Crystal; Space group; System; Functional; Result
MnCoAs; Pnma, orthorhombic; -; r²SCAN; magnetic moment per atom 1.03 Bohr magnetons per atom
Cu₂HgSnTeSe₃; Cm, monoclinic; -; r2SCAN+rVV10; B0 60 GPa
BaSc₃O₅; Cmcm, orthorhombic; (130)-oriented surface; r²SCAN; surface energy per unit area 0.76 J/m^2
Nd₃CuSiS₇; P6₃, hexagonal; (10-10)-oriented surface; r²SCAN; surface energy per unit area 0.69 J/m^2